DFT results

Calculations on SrRh2 in P63/mmc, no. 194 with DFT-r2SCAN yield an electronic DOS in a window of about ±0.4 eV centered on the Fermi energy of 0.932 states/eV per atom.
When CdAs2 (tetragonal, I4122) is measured, the band gap is 1.0 eV. With HSEsol, we obtain for CdAs2 in Pna21, no. 33 a calculated energy band gap of 1.51 eV.
With DFT-r2SCAN, we obtain for Cs2KIrO6 in Fm-3m a calculated largest Eg near the Fermi energy of 0.741 eV and a calculated gap between the highest occupied and lowest unoccupied levels of 0.741 eV.
With DFT-HSE06, we obtain for MgZn2V2O8 in C2/m, no. 12 a ΔHf of -2.23 eV atom⁻¹.
Calculations on LiCd2GaSeS3 in Cm, no. 8 with DFT-HSE06 yield a calculated energy band gap of 2.90 eV.
With PBEsol+DMFT, we obtain for TiNiSi-type MnCoGe a maximum long-time d-shell magnetic moment in the paramagnetic phase of 2.972 μ_B and a largest instantaneous d-shell magnetic moment of 3.253 μ_B.
Calculations on the (001) surface of LiBeN in P21/c (4.7 Å film) with DFT-HSE06 yield an ionization energy of 5.59 eV.
With OFR2, we obtain for a neutral calcium-site vacancy (site 2 of 3) in SrCa5Ag6 in P2/m, no. 10 (24-atom cell, from the pure elements) (remark: doubtful: it includes the strain energy of another functional's geometry) a formation energy E_f of 0.65 eV.
With DFT-r2SCAN, we obtain for neutral oxygen at an interstitial site in SrPtIn4 in P21/m, no. 11 (24-atom cell, from the pure elements) (remark: doubtful: it includes the strain energy of another functional's geometry) a formation energy E_f of -2.76 eV.
With DFT-r2SCAN, we obtain for a mercury atom occupying a zinc lattice site in ScPt6Zn in P4/mmm, no. 123 (1 in 4) a unit-cell parameter a of 3.958 Å, a c of 7.895 Å, a mean dopant–neighbour distance over the 12 closest atoms of 2.834 Å and a relative change in volume per atom of 1.396 %.
With DFT (LDA), we obtain for a copper atom occupying a cadmium lattice site in wurtz-stannite Ag2CdSiS4 (1 in 4) (remark: doubtful) a net spin magnetic moment per cell of 0.000 μ_B and a highest spin moment of any atom of 0.000 μ_B.
Calculations on a titanium atom occupying a cobalt lattice site in C15 TaCo2 (25% Ti) with DFT-r2SCAN yield a unit-cell parameter a of 6.853 Å, a mean dopant–neighbour distance over the 6 closest atoms of 2.372 Å and a relative change in volume per atom of 4.127 %.
With PBEsol+SOC, we obtain for a tantalum atom occupying a platinum lattice site in PtN2 in Pa-3, no. 205 (1 in 8) (remark: doubtful: the moment doesn't fit the electron count, so bands are partly filled on this k-mesh) a net spin magnetic moment per cell of 0.891 μ_B, a highest spin moment of any atom of 0.487 μ_B and a largest magnitude of the atomic orbital moment μL of 0.114 μ_B.
Calculations on Co substituting for Ru in RuI3 in P63/mcm (1 in 6) with DFT-r2SCAN yield a spin polarisation near the Fermi level of -17.12 %, a net spin magnetic moment per cell of 0.943 μ_B and a highest spin moment of any atom of 0.709 μ_B.
With MACE-MPA-0 (machine-learned potential), we obtain for Al3B3N3Sb2P in P31m, no. 157 a ΔHf of -0.41 eV atom⁻¹.
With DFT-PBEsol, we obtain for an iridium atom occupying an indium lattice site in A15 Nb3In (1 in 8) an electronic DOS in a window of about ±0.4 eV centered on the Fermi energy of 1.175 states/eV per atom.